* Nb4AlSiC2 [P-6m2, no. 187]: MACE-MPA-0 (machine-learned potential) stiffness matrix element C44 115.5 GPa, νH 0.282, longitudinal sound speed in the polycrystalline material 6.694 km s⁻¹, S-wave velocity of the polycrystalline material 3.690 km s⁻¹, Debye temperature from elastic constants 503.7 K
* FeCoPd4 [P4/mmm, no. 123]: EAM (force field) stiffness matrix element C44 86.58 GPa, νH 0.361, longitudinal sound speed in the polycrystalline material 4.968 km s⁻¹, S-wave velocity of the polycrystalline material 2.316 km s⁻¹, Debye temperature from elastic constants 324.2 K
* SrTiSn3 [P6_3/mmc, no. 194]: SevenNet-l3i5 (machine-learned potential) stiffness matrix element C44 13.25 GPa, νH 0.357, longitudinal sound speed in the polycrystalline material 3.317 km s⁻¹, S-wave velocity of the polycrystalline material 1.564 km s⁻¹, Debye temperature from elastic constants 175.8 K
* silver zinc phosphate [I-4, no. 82]: SevenNet-0 (machine-learned potential) stiffness matrix element C44 20.72 GPa, νH 0.382, longitudinal sound speed in the polycrystalline material 4.631 km s⁻¹, S-wave velocity of the polycrystalline material 2.025 km s⁻¹, Debye temperature from elastic constants 277.1 K
* delafossite CuScO2 [R-3m]: PBEsol stiffness matrix element C44 19.71 GPa, νH 0.357, longitudinal sound speed in the polycrystalline material 6.747 km s⁻¹, S-wave velocity of the polycrystalline material 3.184 km s⁻¹, Debye temperature from elastic constants 459.3 K
* Na2PdCl6 [R-3]: SevenNet-0+D3(BJ) (machine-learned potential) stiffness matrix element C44 3.86 GPa, νH 0.355
* Cs2SnCl2At2 [I4/mmm, no. 139]: PET-MAD-S 1.6 (machine-learned potential) stiffness matrix element C44 5.61 GPa, νH 0.253
* MgCd4S3Se2 [R3m, no. 160]: PET-MAD-S 1.6 (machine-learned potential) stiffness matrix element C44 14.55 GPa, νH 0.364, longitudinal sound speed in the polycrystalline material 4.069 km s⁻¹, S-wave velocity of the polycrystalline material 1.882 km s⁻¹, Debye temperature from elastic constants 212.7 K
* Ti5WCo4 [P4/mmm, no. 123]: EAM (force field) stiffness matrix element C44 90.26 GPa, νH 0.351, longitudinal sound speed in the polycrystalline material 5.270 km s⁻¹, S-wave velocity of the polycrystalline material 2.522 km s⁻¹, Debye temperature from elastic constants 344.1 K
* PbGeTeO6 [P312, no. 149]: SevenNet-0 (machine-learned potential) stiffness matrix element C44 32.37 GPa, νH 0.312, longitudinal sound speed in the polycrystalline material 4.795 km s⁻¹, S-wave velocity of the polycrystalline material 2.505 km s⁻¹, Debye temperature from elastic constants 344.0 K
* BaAu2SnSb [I-4m2, no. 119]: PET-OMAD-S (machine-learned potential) stiffness matrix element C44 24.48 GPa, νH 0.358, longitudinal sound speed in the polycrystalline material 3.103 km s⁻¹, S-wave velocity of the polycrystalline material 1.458 km s⁻¹, Debye temperature from elastic constants 165.1 K
* Sc2IrPt3 [R-3m, no. 166]: PET-OMat-S (machine-learned potential) stiffness matrix element C44 71.27 GPa, highest Γ-point phonon frequency of the simulation cell 255.6 1/cm, νH 0.300, longitudinal sound speed in the polycrystalline material 4.658 km s⁻¹, S-wave velocity of the polycrystalline material 2.490 km s⁻¹, Debye temperature from elastic constants 319.2 K
* FeCo4Ni3 [R3m, no. 160]: MACE-MPA-0 (machine-learned potential) stiffness matrix element C44 74.59 GPa, νH 0.299, longitudinal sound speed in the polycrystalline material 5.933 km s⁻¹, S-wave velocity of the polycrystalline material 3.177 km s⁻¹, Debye temperature from elastic constants 473.3 K
* CsMnVCl6 [P312]: MACE-MPA-0 (machine-learned potential) stiffness matrix element C44 4.01 GPa, νH 0.317, longitudinal sound speed in the polycrystalline material 3.167 km s⁻¹, S-wave velocity of the polycrystalline material 1.638 km s⁻¹, Debye temperature from elastic constants 171.1 K
* Ti3Co2Cu3 [P-62m, no. 189]: EAM (force field) stiffness matrix element C44 67.78 GPa, νH 0.359, longitudinal sound speed in the polycrystalline material 4.674 km s⁻¹, S-wave velocity of the polycrystalline material 2.192 km s⁻¹, Debye temperature from elastic constants 301.7 K
* W4Mo3 [R3m, no. 160]: EAM (force field) stiffness matrix element C44 145.5 GPa, νH 0.291, longitudinal sound speed in the polycrystalline material 5.622 km s⁻¹, S-wave velocity of the polycrystalline material 3.050 km s⁻¹, Debye temperature from elastic constants 403.2 K